DFT results

a-Al-Ge-Zr-O (cation ratio Al:Ge:Zr = 75:20:5) by r²SCAN+rVV10 (remark: a learned potential made the glass) -> constant-volume specific heat (harmonic approximation, 500 K) 0.842 kJ/(kg K), constant-volume specific heat (harmonic approximation, 600 K) 0.885 kJ/(kg K)
a-Zn-Si-In-O (cation ratio Zn:Si:In = 74:14:12) by r²SCAN+rVV10 (remark: a learned potential made the glass) -> constant-volume specific heat (harmonic approximation, 100 K) 0.231 kJ/(kg K), constant-volume specific heat (harmonic approximation, 150 K) 0.326 kJ/(kg K), constant-volume specific heat (harmonic approximation, 200 K) 0.399 kJ/(kg K), constant-volume specific heat (harmonic approximation, 250 K) 0.453 kJ/(kg K), constant-volume specific heat (harmonic approximation, 300 K) 0.493 kJ/(kg K), constant-volume specific heat (harmonic approximation, 400 K) 0.545 kJ/(kg K)
a-(Hf0.64Si0.22Zr0.14)O2 by r²SCAN+rVV10 (remark: a learned potential made the glass) -> constant-volume specific heat (harmonic approximation, 100 K) 0.134 kJ/(kg K), constant-volume specific heat (harmonic approximation, 150 K) 0.201 kJ/(kg K), constant-volume specific heat (harmonic approximation, 200 K) 0.254 kJ/(kg K), constant-volume specific heat (harmonic approximation, 250 K) 0.295 kJ/(kg K), constant-volume specific heat (harmonic approximation, 300 K) 0.326 kJ/(kg K), constant-volume specific heat (harmonic approximation, 400 K) 0.368 kJ/(kg K)
a-Ge-Se-Sb (39 at.% Se and 12 at.% Sb, balance Ge) by r²SCAN+rVV10 (remark: a learned potential made the glass) -> constant-volume specific heat (harmonic approximation, 500 K) 0.302 kJ/(kg K), constant-volume specific heat (harmonic approximation, 600 K) 0.304 kJ/(kg K)
a-Ta-Y-Zr-O (cation ratio Ta:Y:Zr = 54:29:17) by r²SCAN+rVV10 (remark: a learned potential made the glass) -> constant-volume specific heat (harmonic approximation, 500 K) 0.400 kJ/(kg K), constant-volume specific heat (harmonic approximation, 600 K) 0.414 kJ/(kg K)
amorphous Fe-Si-P-Zr alloy (8 at.% Si, 5 at.% P and 5 at.% Zr, balance Fe) by r²SCAN (remark: a learned potential made the glass) -> constant-volume specific heat (harmonic approximation, 500 K) 0.443 kJ/(kg K), constant-volume specific heat (harmonic approximation, 600 K) 0.448 kJ/(kg K)
a-Se-Ge-Te (33 at.% Ge and 8 at.% Te, balance Se) by r²SCAN+rVV10 (remark: a learned potential made the glass) -> constant-volume specific heat (harmonic approximation, 500 K) 0.302 kJ/(kg K), constant-volume specific heat (harmonic approximation, 600 K) 0.304 kJ/(kg K)
amorphous Fe-B-Ge alloy (25 at.% B and 11 at.% Ge, balance Fe) by r²SCAN (remark: a learned potential made the glass) -> constant-volume specific heat (harmonic approximation, 100 K) 0.227 kJ/(kg K), constant-volume specific heat (harmonic approximation, 150 K) 0.324 kJ/(kg K), constant-volume specific heat (harmonic approximation, 200 K) 0.385 kJ/(kg K), constant-volume specific heat (harmonic approximation, 250 K) 0.425 kJ/(kg K), constant-volume specific heat (harmonic approximation, 300 K) 0.452 kJ/(kg K), constant-volume specific heat (harmonic approximation, 400 K) 0.483 kJ/(kg K)
a-Nb-Ta-Zn-Te-O (cation ratio Nb:Ta:Zn:Te = 66:13:8:13) by r²SCAN+rVV10 (remark: a learned potential made the glass) -> constant-volume specific heat (harmonic approximation, 100 K) 0.185 kJ/(kg K), constant-volume specific heat (harmonic approximation, 150 K) 0.274 kJ/(kg K), constant-volume specific heat (harmonic approximation, 200 K) 0.341 kJ/(kg K), constant-volume specific heat (harmonic approximation, 250 K) 0.392 kJ/(kg K), constant-volume specific heat (harmonic approximation, 300 K) 0.429 kJ/(kg K), constant-volume specific heat (harmonic approximation, 400 K) 0.479 kJ/(kg K)
a-ITZO (Zn:Sn:In = 63:26:11) by r²SCAN+rVV10 (remark: a learned potential made the glass) -> constant-volume specific heat (harmonic approximation, 500 K) 0.497 kJ/(kg K), constant-volume specific heat (harmonic approximation, 600 K) 0.511 kJ/(kg K)
a-Al-Si-Ta-O (cation ratio Al:Si:Ta = 61:26:13) by r²SCAN+rVV10 (remark: a learned potential made the glass) -> constant-volume specific heat (harmonic approximation, 500 K) 0.752 kJ/(kg K), constant-volume specific heat (harmonic approximation, 600 K) 0.794 kJ/(kg K)
a-Ge-Ta-Zr-Te-O (cation ratio Ge:Ta:Zr:Te = 59:31:5:5) by r²SCAN+rVV10 (remark: a learned potential made the glass) -> constant-volume specific heat (harmonic approximation, 500 K) 0.472 kJ/(kg K), constant-volume specific heat (harmonic approximation, 600 K) 0.491 kJ/(kg K)